compound, symmetry, system, theory, result
CaGaGe, P63/mmc, "point defect As_Ge, 1 in 12", DFT-PBEsol, density of states within about 0.4 eV of the Fermi level 0.243 states/eV per atom
CaCu2O3, Pmmn, -, DFT (r2SCAN), density of states within about 0.4 eV of the Fermi level 0.291 states/eV per atom
CrTiZrN3, P3m1, "neutral point defect Ti_Zr, 24-atom cell", DFT-PBE, density of states within about 0.4 eV of the Fermi level 0.419 states/eV per atom; spin polarisation near the Fermi level -0.69 %; net spin moment of the cell 8.556 μB; largest spin moment on one atom 2.329 μB
Mg6CdIn, P4/mmm, -, DFT-PBE, density of states within about 0.4 eV of the Fermi level 0.408 states/eV per atom